Relaxed structures from a DFT study of one impact of a neutral 25 eV Ne atom on amorphous SiO2 with 1.4 free OH per nm²; incident along the normal, on a line that passes 0.34 Å from O 0.6 Å below the top and 1.46 Å from Si 1.2 Å below the top

They can include metastable forms, forms that only their symmetry keeps from distorting, and reference structures, such as a clean host or a free molecule. Many lattices were held, and may come from another functional. Learned potentials proposed many of the starting structures, and made any amorphous part.

A slab after an impact (16 H, 116 O and 58 Si atoms), relaxed in r2SCAN with the first 38 atoms held:
190
Lattice="11.8639 12.0409 0 -12.2324 12.0409 0 0 0 24" pbc="T T F"
H -5.553 8.504 2
H 6.495 8.504 2
H 1.397 2.37 2.221
H -0.609 11.547 2.235
H 1.212 14.411 2.221
H -6.341 16.294 2.189
H 5.707 16.294 2.189
H -0.793 23.588 2.235
O 0.269 11.59 2.618
O 0.085 23.631 2.618
O 0.771 2.226 2.933
O 0.587 14.267 2.933
O -4.071 15.686 3.092
O 7.977 15.686 3.092
H -1.415 4.226 3.212
H -1.599 16.267 3.212
Si -5.477 8.685 3.449
Si 6.571 8.685 3.449
Si -5.627 15.999 3.436
Si 6.421 15.999 3.436
O -4.856 10.182 3.744
O 7.192 10.182 3.744
Si -11.461 12.805 3.654
Si 0.587 12.805 3.654
H 2.94 4.14 3.884
H 2.756 16.181 3.884
Si -2.604 3.98 4.027
Si -2.789 16.021 4.027
O -4.499 7.546 4.092
O -6.972 8.57 4.086
O 5.076 8.57 4.086
O -6.291 14.709 4.147
O 5.757 14.709 4.147
O -4.683 19.587 4.092
O -9.996 12.446 4.21
O 2.052 12.446 4.21
O -5.744 17.223 4.481
O 6.304 17.223 4.481
O -3.037 12.079 4.439
O 8.839 12.165 4.605
O -0.429 0.763 4.687
O -2.981 5.379 4.823
O -0.518 12.904 4.802
O -3.162 17.416 4.825
O -2.32 2.64 4.871
O -2.522 14.676 4.873
Si -4.397 6.181 5.012
O -8.162 10.802 5.014
O 3.884 10.81 4.991
Si -4.017 10.877 4.95
Si 7.883 10.915 5.028
Si -4.571 18.229 4.997
Si -2.056 13.163 5.178
Si 9.975 13.169 5.208
Si -7.816 9.258 5.296
Si 4.24 9.275 5.297
Si 2.602 16.334 5.334
Si 2.842 4.286 5.361
Si 3.085 12.147 5.435
O 2.47 17.934 5.42
Si -8.981 12.131 5.45
O 2.693 5.873 5.557
O 2.85 8.469 5.598
Si -6.968 14.631 5.64
Si 5.062 14.675 5.628
O 2.648 20.512 5.589
O -3.07 9.775 5.724
O -7.851 13.274 5.696
O 4.217 13.29 5.704
O 8.849 9.887 5.878
O 6.668 11.45 5.998
O -5.14 11.532 5.967
O 4.008 15.847 5.973
O -7.966 15.853 5.967
O 1.683 3.489 6.224
O 1.392 15.613 6.187
Si 2.632 7.148 6.521
Si 2.414 19.155 6.452
O -4.687 6.351 6.597
O -6.867 9.088 6.612
O 5.187 9.165 6.626
O -4.787 18.512 6.573
O 6.253 14.995 6.693
O -9.822 11.922 6.836
O 2.248 11.923 6.814
O -2.077 13.025 6.779
O 10.25 13.098 6.793
O -5.82 14.813 6.774
O 0.977 19.04 7.226
O 1.205 7.04 7.307
Si -2.846 9.561 7.33
O -2.93 3.309 7.426
Si 8.997 9.71 7.496
O 3.632 19.072 7.543
O 3.855 7.153 7.617
Si -5.032 11.603 7.578
Si 6.888 11.762 7.584
O 7.765 13.105 7.574
O -3.264 15.247 7.598
Si 7.467 14.691 7.697
Si -1.709 2.281 7.847
Si 1.273 3.336 7.81
O -3.221 8.071 7.829
O -1.374 9.98 7.835
O -0.632 15.066 7.816
Si 0.968 15.365 7.755
Si -2.012 14.217 7.896
O -0.336 3.126 7.957
Si -7.232 8.256 7.968
Si 4.859 8.374 8.013
O -3.885 10.573 8.018
Si -4.74 14.661 7.956
Si -4.601 19.153 8.042
O -3.372 20.207 7.971
O -1.829 22.339 8.018
Si -4.437 7.015 8.058
O 7.733 10.495 8.145
O -4.55 13.057 8.071
Si -10.238 12.393 8.348
Si 1.753 12.411 8.29
O -10.215 14.04 8.414
O 1.76 14.057 8.363
O -6.317 11.369 8.54
O 1.656 4.743 8.589
O -5.825 7.725 8.572
O 6.243 7.752 8.586
O 0.235 11.919 8.597
O 5.689 12.141 8.629
O 1.32 16.76 8.572
Si 0.868 18.338 8.702
Si 1.113 6.295 8.763
O -11.757 11.959 8.759
O -8.07 9.208 8.955
O 4.192 9.436 9.029
Si -0.702 10.702 9.139
O -4.183 18.001 9.122
O -4.02 5.936 9.2
O 9.756 13.596 9.228
O 7.093 15.054 9.209
O -2.235 13.407 9.26
Si -0.954 22.881 9.277
O -0.387 6.281 9.399
O -9.223 11.628 9.382
O 2.725 11.707 9.392
O -5.132 15.179 9.438
O -0.585 18.345 9.443
O 1.67 19.424 9.638
O 1.948 7.318 9.752
O 0.282 9.59 9.772
O -0.079 21.618 9.792
Si -8.522 10.303 10.05
Si 3.558 10.489 10.096
Si -6.009 11.659 10.15
O -1.85 11.192 10.23
Si -3.051 12.348 10.228
Si -3.132 17.577 10.236
O 7.613 11.817 10.344
Si 6.007 12.248 10.269
Si 9.069 12.623 10.344
O -4.405 11.344 10.361
O 10.229 11.449 10.421
Si 1.005 20.643 10.521
Si 1.25 8.567 10.57
O -6.23 13.184 10.632
O -2.703 16.166 10.613
Si -3.835 5.785 10.825
Si 7.343 14.77 10.789
O -7.174 10.756 10.861
O 4.825 11.259 10.861
Si -5.068 14.335 10.851
Si -0.69 6.405 11.017
O -9.606 9.523 11.012
O 2.526 9.553 11.014
O 6.035 13.73 11.014
O -2.456 18.824 11.022
Si -0.814 18.59 11.082
O -2.318 6.316 11.19
O -3.683 13.516 11.224
O -4.2 4.245 11.33
O 8.613 13.865 11.349
O 0.157 7.747 11.532
O -4.879 6.714 11.641
O 0.065 19.857 11.609
H -4.716 7.667 11.657
O -0.04 5.167 11.842
H -1.014 16.562 11.8
H -0.587 4.378 11.961
O -5.516 15.371 12.008
O -0.418 17.321 11.99
H -5.58 15.029 12.91
